{"compound": "combined attack of HF and H3O⁺ on a Si(OH)3-NHBH2 cluster representing SiBN with Si–N bond rupture in aqueous medium", "system": "3 extra explicit H2O, [preassociated etchant] = 1 M, associative mechanism", "method": "ωB97M-V/SMD//B3LYP-D4", "remark": "this method missed its lab check", "E_elec(RC) rel. to isolated reactants [kJ mol⁻¹]": -39.9, "electronic energy of the first saddle point (Si–F bond making with 3 H transfers) relative to the separated-reactant asymptote [kJ mol⁻¹]": -10.3, "Eel(INT1, adduct) − Eel(separated reactants) [kJ mol⁻¹]": -62.8, "Eel(TS2, 2 H transfers) − Eel(separated reactants) [kJ mol⁻¹]": -3.7, "electronic energy of the second intermediate (adduct) relative to the isolated reactants [kJ mol⁻¹]": -24.9, "ΔEel of the H-transfer transition state TS3 vs. separated reactants [kJ mol⁻¹]": -14.4}
{"compound": "single Ru atom on freestanding 1H-MoSe2 monolayer with two adjacent Se column vacancies (four Se atoms missing)", "method": "RPBE on r²SCAN+rVV10 geometries", "remark": "not checked against measurements; a trap on the path costs more to leave; leaving the opening costs more", "permeation barrier across the sheet, referenced to the landing site [eV]": 0.72}
{"compound": "clean W(110)", "system": "full inhibitor layer of tris(dimethylamino)(methyl)silane (bound by SiMe(NMe2)3 → SiC5H15N2* + C2H6N*), supercell area 1.48 nm², surface density 1.3 molecules per nm²", "method": "r²SCAN+rVV10", "widest pinhole diameter upon removal of the most weakly adsorbed molecule [Å]": 6.8, "surface coverage θ from the molecules' van der Waals radii": 0.91, "diameter of the largest pinhole in the layer [Å]": 1.6, "average adsorbate height above the surface (to the top atom of each molecule) [Å]": 4.7}
{"compound": "amorphous In-Ga-Zn oxide (In:Ga:Zn = 4:1:1)", "system": "O atom (bonded to 2 In and 2 Ga; 3.16 Å from the defect) at an O vacancy (charge +2; the missing O was bonded to 2 In and 2 Ga; nearest metals Ga at 2.2 Å, In at 2.3 Å, In at 2.5 Å, Ga at 2.8 Å and Zn at 3.3 Å)", "method": "HSE06 on r²SCAN geometries", "remark": "such values missed their lab check; a learned potential made the glass; includes a lasting rearrangement of the glass", "oxygen-17 quadrupolar coupling C_Q [MHz]": -1.85}
{"compound": "the gas-phase dissociation TiCl(OMe)3 → TiCl(OMe)2 + OCH3", "method": "ωB97M-V//ωB97X-D3(BJ)", "remark": "not checked against measurements", "ΔE_diss(0 K) [eV]": 3.80}
{"compound": "InGaZnO4 (R3m) with Ge on 11.1% of the Zn sites (1.4×10²¹ cm⁻³)", "system": "crystal with Ga and Zn in separate layers, periodic array of neutral dopants, at the undoped r2SCAN lattice, no spin-orbit coupling", "method": "HSE06 on r²SCAN geometries", "remark": "this method missed its lab check", "theoretical bandgap shift of the undoped host with the same number of added electrons and a uniform compensating background [eV]": -0.200, "optical gap widening in a charged cell of the undoped host with as many extra electrons and a uniform positive background [eV]": 1.808, "m*_opt (undoped host + jellium, same electron concentration) [m_e]": 0.593, "unscreened plasma energy ħω_p of the undoped host at the same electron density in jellium [eV]": 2.52}
{"compound": "(O2)_i in low-density a-InGaZnO4 (ρ = 5.24 g cm⁻³)", "system": "at a void-edge site hosting molecular O2 (S = 1) at q = 0, neither O coordinated to a metal", "method": "HSE06", "remark": "a learned potential made the glass; not checked against measurements, and a related check on crystals missed; one site in one model", "effective correlation energy U_eff [eV]": 0.14}
{"compound": "amorphous oxide of In and Ga in the atomic ratio 3:1", "system": "In atom (neighbours O at 2.17, 2.19, 2.22, 2.23, 2.23, 2.41 and 2.44 Å; nearest metal In at 3.26 Å; 2.81 Å from the defect) at interstitial H (charge +1; as a hydroxyl; nearest metals In at 2.7 Å, In at 2.8 Å, In at 2.8 Å, Ga at 3.0 Å and In at 3.2 Å)", "method": "r2SCAN", "remark": "such values missed their lab check, which had only other elements; a learned potential made the glass; includes a lasting rearrangement of the glass; the sign means little, as η is near 1", "¹¹⁵In C_Q [MHz]": -112, "quadrupole asymmetry parameter η": 0.89}